First-principles data

| compound | space group | case | functional | remark | result |
|---|---|---|---|---|---|
| Ta$_5$SiC$_6$ | P31m | - | DFT (r2SCAN) | - | density 11.03 g/cm³; mean distance to the nearest neighbour 2.030 Å; lattice constant a 6.263 Å; lattice constant c 4.452 Å; mean distance from the Ta site to its 4 nearest neighbours 2.153 Å |
| Mn$_6$ZnGaN$_2$ | Fm$\bar{3}$m | - | DFT (LDA) | doubtful | net magnetic moment 0.56 μB per atom |
| cesium magnesium fluoride (CsMgF$_3$) | Pm$\bar{3}$m | - | DFT (r2SCAN) | - | shear modulus (Hill average) 43.72 GPa; Young's modulus (Hill average) 109.7 GPa; elastic constant C11 114.2 GPa; elastic constant C12 54.50 GPa; elastic constant C44 56.47 GPa |
| GaInO$_3$ | R3c | +1.5% biaxial strain in the (0001) plane | CHGNet 0.3.0+D3(BJ) (machine-learned potential) | - | energy relative to the unstrained cell 4.944 meV/atom; mean in-plane stress, positive in tension 4.599 GPa |